According to MACE-MPA-0 (machine-learned potential), TcPt3O6 [Cmmm] (remark: without LO-TO splitting) has a top zone-centre optical mode of 497 1/cm. At the HSE12s level, W2AlInS8 [Cm] shows a calculated direct band gap of 1.010 eV and a median ħω of optical transitions of 2.892 eV. At the DFT (r2SCAN) level, Rh$_{3}$IrAl$_{4}$ [P4/mmm, No. 123] (-1% (110) biaxial strain) shows an atomic volume of 13.1 Å3/atom. According to hybrid DFT (HSE06), Ca$_{2}$CdZnSe$_{4}$ [Pmm2, No. 25] has a calculated band gap of 2.52 eV. At the DFT (r2SCAN) level, thallium nitrite [P3$_{1}$21, No. 152] (+1.2% (0001) biaxial strain) shows an electron band mass of 1.13 m_e. According to PBEsol+DMFT, Ti$_{4}$P$_{5}$ [I4/m, No. 87] has a largest persistent d-electron local moment in the paramagnet of 0.048 μB, a largest instantaneous d-electron local moment of 1.561 μB and a quasiparticle mass renormalisation of 1.108. According to hybrid DFT (HSE06), MgMnSe$_{2}$ [P$\bar{4}$m2, No. 115] (+1% (001) biaxial strain) has a calculated band gap of 2.53 eV. At the PET-OMat-S (machine-learned potential) level, MoCo$_{4}$Ga$_{3}$ [I4/mmm, No. 139] shows an atomic volume of 12.5 Å3/atom.